{"formula": "rhombohedral Al2NP", "sg": "R3m", "xc": "vdW-DF-C09", "remark": "without LO-TO splitting", "highest-frequency Γ mode without LO–TO splitting [cm-1]": 632}
{"formula": "rhombohedral BiAlSb2S6", "sg": "R3m", "xc": "M08-HX", "calculated Eg [eV]": 3.21}
{"formula": "orthorhombic SnSi3", "sg": "Pmmn", "xc": "MS-B86bl", "atomic volume [Å^3/atom]": 23.6}
{"formula": "monoclinic Y2ScPt6Pd3", "sg": "C2/m", "xc": "LDA (VWN)", "DOS near EF (about ±0.4 eV) [states/eV per atom]": 0.698}